Task: estimate the r2SCAN+rVV10 result for wurtzite AlN with 25% Zn and 12.5% Ta on the cation sublattice (0 GPa, Al<sub>30</sub>Zn<sub>12</sub>Ta<sub>6</sub>N<sub>48</sub> quasirandom supercell, single configuration).
Answer: κ<sub>⊥</sub> (static, perpendicular to c, fixed strain) 9.61 and static dielectric constant along c at fixed strain 12.16

Task: estimate the DFT-LDA result for La-substituted wurtzite Al<sub>0.67</sub>Sc<sub>0.33</sub>N (16.7% cation-site substitution) (0 GPa, Al<sub>24</sub>Sc<sub>16</sub>La<sub>8</sub>N<sub>48</sub> quasirandom supercell, single configuration).
Answer: κ<sub>⊥</sub> (static, perpendicular to c, fixed strain) 14.16 and static dielectric constant along c at fixed strain 17.49

Task: estimate the r2SCAN meta-GGA result for w-ZnO with 4.17% Se on the anion sublattice (unstrained Zn<sub>48</sub>O<sub>46</sub>Se<sub>2</sub> supercell) (remark: not checked against measurements).
Answer: κ<sub>⊥</sub> (static, perpendicular to c, fixed strain) 9.16 and static dielectric constant along c at fixed strain 10.20

Task: estimate the HSE06 hybrid DFT result for In-substituted wurtzite Al<sub>0.67</sub>Sc<sub>0.33</sub>N (8.33% cation-site substitution) (0 GPa, Al<sub>28</sub>Sc<sub>16</sub>In<sub>4</sub>N<sub>48</sub> quasirandom supercell, single configuration).
Answer: κ<sub>⊥</sub> (static, perpendicular to c, fixed strain) 9.49 and static dielectric constant along c at fixed strain 12.76

Q: What does DFT (PBEsol) give for wurtzite AlN with 12.5% Ga and 12.5% Lu on the cation sublattice (0 GPa, Al<sub>36</sub>Ga<sub>6</sub>Lu<sub>6</sub>N<sub>48</sub> quasirandom supercell, single configuration)?
A: The κ<sub>⊥</sub> (static, perpendicular to c, fixed strain) is 9.17 and the static dielectric constant along c at fixed strain is 10.96.

Q: What does r2SCAN meta-GGA give for Mg,O-codoped wurtzite Al<sub>0.67</sub>Sc<sub>0.33</sub>N with 4.17% of the cation sites occupied by Mg and 4.17% of the anion sites by O (0 GPa, Al<sub>30</sub>Sc<sub>16</sub>Mg<sub>2</sub>N<sub>46</sub>O<sub>2</sub> quasirandom supercell, single configuration)?
A: The κ<sub>⊥</sub> (static, perpendicular to c, fixed strain) is 9.35 and the static dielectric constant along c at fixed strain is 13.66.

Q: What does r2SCAN meta-GGA give for wurtzite GaN with 4.17% Sr and 4.17% Sn on the cation sublattice (0 GPa, Ga<sub>44</sub>Sr<sub>2</sub>Sn<sub>2</sub>N<sub>48</sub> quasirandom supercell, single configuration) (remark: not checked against measurements)?
A: The κ<sub>⊥</sub> (static, perpendicular to c, fixed strain) is 10.12 and the static dielectric constant along c at fixed strain is 11.35.

Q: What does r2SCAN+rVV10 give for wurtzite AlN with Sc on 50% of the cation sites ((0001) film at 0% biaxial strain, one quasi-random Al24Sc24N48 cell) (remark: not checked against measurements)?
A: The κ<sub>⊥</sub> (static, perpendicular to c, fixed strain) is 10.24 and the static dielectric constant along c at fixed strain is 18.17.

Q: What does r2SCAN+rVV10 give for Lu-substituted wurtzite AlN (8.33% cation-site substitution) ((0001) growth plane, -2% biaxial strain, disorder represented by a single quasi-random Al<sub>44</sub>Lu<sub>4</sub>N<sub>48</sub> supercell) (remark: not checked against measurements)?
A: The κ<sub>⊥</sub> (static, perpendicular to c, fixed strain) is 7.93 and the static dielectric constant along c at fixed strain is 9.43.

Q: What does DFT (PBEsol) give for Y-substituted wurtzite Al<sub>0.75</sub>Sc<sub>0.25</sub>N (16.7% cation-site substitution) ((0001) growth plane, +1% biaxial strain, disorder represented by a single quasi-random Al<sub>28</sub>Sc<sub>12</sub>Y<sub>8</sub>N<sub>48</sub> supercell) (remark: not checked against measurements)?
A: The κ<sub>⊥</sub> (static, perpendicular to c, fixed strain) is 11.02 and the static dielectric constant along c at fixed strain is 16.43.

Q: What does DFT (PBEsol) give for wurtzite GaN with Be on 12.5% of the cation sites and compensating vacancies on 4.17% of the N sites (0 GPa, Ga<sub>42</sub>Be<sub>6</sub>N<sub>46</sub> quasirandom supercell, single configuration) (remark: not checked against measurements)?
A: The κ<sub>⊥</sub> (static, perpendicular to c, fixed strain) is 9.85 and the static dielectric constant along c at fixed strain is 10.82.

Task: estimate the r2SCAN meta-GGA result for Mg-substituted wurtzite BeO (41.7% cation-site substitution) (0 GPa, Be<sub>28</sub>Mg<sub>20</sub>O<sub>48</sub> quasirandom supercell, single configuration) (remark: not checked against measurements).
Answer: κ<sub>⊥</sub> (static, perpendicular to c, fixed strain) 9.60, static dielectric constant along c at fixed strain 9.78, ε∞ (E ⊥ c) 2.90 and ion-clamped dielectric constant parallel to c 2.94

Q: What does DFT (PBEsol) give for Gd-substituted wurtzite GaN (50% cation-site substitution) (0 GPa, Ga<sub>24</sub>Gd<sub>24</sub>N<sub>48</sub> quasirandom supercell, single configuration) (remark: not checked against measurements)?
A: The κ<sub>⊥</sub> (static, perpendicular to c, fixed strain) is 13.92 and the static dielectric constant along c at fixed strain is 18.19.

Q: What does r2SCAN meta-GGA give for B-substituted wurtzite GaN (8.33% cation-site substitution) ((0001) growth plane, +3% biaxial strain, disorder represented by a single quasi-random Ga<sub>44</sub>B<sub>4</sub>N<sub>48</sub> supercell) (remark: not checked against measurements)?
A: The κ<sub>⊥</sub> (static, perpendicular to c, fixed strain) is 11.14 and the static dielectric constant along c at fixed strain is 11.21.

Task: estimate the DFT (PBEsol) result for Al<sub>0.75</sub>Sc<sub>0.25</sub>N in the wurtzite structure with 4.17% C and 4.17% O anion substitution (0 GPa, Al<sub>36</sub>Sc<sub>12</sub>C<sub>2</sub>N<sub>44</sub>O<sub>2</sub> quasirandom supercell, single configuration).
Answer: κ<sub>⊥</sub> (static, perpendicular to c, fixed strain) 9.69 and static dielectric constant along c at fixed strain 15.20

Q: What does DFT (PBEsol) give for wurtzite AlN with Mg on 25% of the cation sites and Ta on 12.5% of the cation sites ((0001) film at +2% biaxial strain, one quasi-random Al30Mg12Ta6N48 cell) (remark: not checked against measurements)?
A: The κ<sub>⊥</sub> (static, perpendicular to c, fixed strain) is 9.80 and the static dielectric constant along c at fixed strain is 13.52.

Q: What does DFT (PBEsol) give for wurtzite Al<sub>0.67</sub>Sc<sub>0.33</sub>N with 4.17% Zn and 4.17% Hf on the cation sublattice (0 GPa, Al<sub>28</sub>Sc<sub>16</sub>Hf<sub>2</sub>Zn<sub>2</sub>N<sub>48</sub> quasirandom supercell, single configuration)?
A: The κ<sub>⊥</sub> (static, perpendicular to c, fixed strain) is 10.31 and the static dielectric constant along c at fixed strain is 15.10.

Q: What does DFT-LDA give for B-substituted wurtzite Al<sub>0.67</sub>Sc<sub>0.33</sub>N (12.5% cation-site substitution) (0 GPa, Al<sub>26</sub>Sc<sub>16</sub>B<sub>6</sub>N<sub>48</sub> quasirandom supercell, single configuration)?
A: The κ<sub>⊥</sub> (static, perpendicular to c, fixed strain) is 11.08 and the static dielectric constant along c at fixed strain is 17.91.

Task: estimate the HSE06 hybrid DFT result for wurtzite Al0.75Sc0.25N with La on 16.7% of the cation sites (stress-free, one quasi-random Al28Sc12La8N48 cell).
Answer: κ<sub>⊥</sub> (static, perpendicular to c, fixed strain) 12.22 and static dielectric constant along c at fixed strain 15.68

Task: estimate the DFT (PBEsol) result for cation-deficient wurtzite Al<sub>0.75</sub>Sc<sub>0.25</sub>N with 2.08% of cation sites vacant to compensate Hf on 6.25% of cation sites ((0001) growth plane, 0% biaxial strain, disorder represented by a single quasi-random Al<sub>32</sub>Sc<sub>12</sub>Hf<sub>3</sub>N<sub>48</sub> supercell) (remark: not checked against measurements).
Answer: κ<sub>⊥</sub> (static, perpendicular to c, fixed strain) 10.02 and static dielectric constant along c at fixed strain 16.12

Q: What does HSE06 hybrid DFT give for wurtzite Al0.67Sc0.33N with In on 2.08% of the cation sites (stress-free, one quasi-random Al31Sc16InN48 cell)?
A: The κ<sub>⊥</sub> (static, perpendicular to c, fixed strain) is 9.30 and the static dielectric constant along c at fixed strain is 12.75.

Q: What does r2SCAN+rVV10 give for wurtzite AlN with Hf on 6.25% of the cation sites and compensating vacancies on 2.08% of the cation sites ((0001) film at +1% biaxial strain, one quasi-random Al44Hf3N48 cell) (remark: not checked against measurements)?
A: The κ<sub>⊥</sub> (static, perpendicular to c, fixed strain) is 8.39 and the static dielectric constant along c at fixed strain is 10.29.

Task: estimate the DFT (PBEsol) result for Lu-substituted wurtzite GaN (16.7% cation-site substitution) ((0001) growth plane, +3% biaxial strain, disorder represented by a single quasi-random Ga<sub>40</sub>Lu<sub>8</sub>N<sub>48</sub> supercell) (remark: not checked against measurements).
Answer: κ<sub>⊥</sub> (static, perpendicular to c, fixed strain) 11.63 and static dielectric constant along c at fixed strain 13.75

Task: estimate the r2SCAN meta-GGA result for cation-deficient wurtzite Al<sub>0.67</sub>Sc<sub>0.33</sub>N with 4.17% of cation sites vacant to compensate Ti on 12.5% of cation sites (0 GPa, Al<sub>24</sub>Sc<sub>16</sub>Ti<sub>6</sub>N<sub>48</sub> quasirandom supercell, single configuration).
Answer: κ<sub>⊥</sub> (static, perpendicular to c, fixed strain) 10.75 and static dielectric constant along c at fixed strain 20.10

Q: What does r2SCAN meta-GGA give for Sb-substituted wurtzite GaN (8.33% cation-site substitution) (0 GPa, Ga<sub>44</sub>Sb<sub>4</sub>N<sub>48</sub> quasirandom supercell, single configuration) (remark: not checked against measurements)?
A: The κ<sub>⊥</sub> (static, perpendicular to c, fixed strain) is 12.30 and the static dielectric constant along c at fixed strain is 13.61.

Task: estimate the DFT-LDA result for wurtzite AlN with 8.33% Zn and 8.33% Si on the cation sublattice (0 GPa, Al<sub>40</sub>Zn<sub>4</sub>Si<sub>4</sub>N<sub>48</sub> quasirandom supercell, single configuration).
Answer: κ<sub>⊥</sub> (static, perpendicular to c, fixed strain) 8.45 and static dielectric constant along c at fixed strain 9.94

Task: estimate the r2SCAN meta-GGA result for wurtzite Al0.67Sc0.33N with B on 8.33% of the cation sites ((0001) film at -1% biaxial strain, one quasi-random Al28Sc16B4N48 cell) (remark: not checked against measurements).
Answer: κ<sub>⊥</sub> (static, perpendicular to c, fixed strain) 10.04 and static dielectric constant along c at fixed strain 15.35

Task: estimate the r2SCAN meta-GGA result for Mg-substituted wurtzite BeO (4.17% cation-site substitution) (0 GPa, Be<sub>46</sub>Mg<sub>2</sub>O<sub>48</sub> quasirandom supercell, single configuration) (remark: not checked against measurements).
Answer: κ<sub>⊥</sub> (static, perpendicular to c, fixed strain) 6.88, static dielectric constant along c at fixed strain 7.71, ε∞ (E ⊥ c) 2.94 and ion-clamped dielectric constant parallel to c 2.99

Q: What does r2SCAN+rVV10 give for Gd-substituted wurtzite Al<sub>0.83</sub>Sc<sub>0.17</sub>N (8.33% cation-site substitution) (0 GPa, Al<sub>36</sub>Sc<sub>8</sub>Gd<sub>4</sub>N<sub>48</sub> quasirandom supercell, single configuration)?
A: The κ<sub>⊥</sub> (static, perpendicular to c, fixed strain) is 9.39 and the static dielectric constant along c at fixed strain is 12.19.

Task: estimate the r2SCAN meta-GGA result for wurtzite AlN with 4.17% In and 4.17% La on the cation sublattice (0 GPa, Al<sub>44</sub>In<sub>2</sub>La<sub>2</sub>N<sub>48</sub> quasirandom supercell, single configuration).
Answer: κ<sub>⊥</sub> (static, perpendicular to c, fixed strain) 8.76 and static dielectric constant along c at fixed strain 10.30

Task: estimate the DFT (PBEsol) result for wurtzite ZnO with 4.17% Na and 4.17% Al on the cation sublattice (0 GPa, Zn<sub>44</sub>Na<sub>2</sub>Al<sub>2</sub>O<sub>48</sub> quasirandom supercell, single configuration) (remark: not checked against measurements).
Answer: κ<sub>⊥</sub> (static, perpendicular to c, fixed strain) 9.59 and static dielectric constant along c at fixed strain 10.49

Q: What does DFT (PBEsol) give for wurtzite AlN with Zn on 16.7% of the cation sites and Si on 16.7% of the cation sites ((0001) film at -2% biaxial strain, one quasi-random Al32Zn8Si8N48 cell) (remark: not checked against measurements)?
A: The κ<sub>⊥</sub> (static, perpendicular to c, fixed strain) is 8.72 and the static dielectric constant along c at fixed strain is 10.02.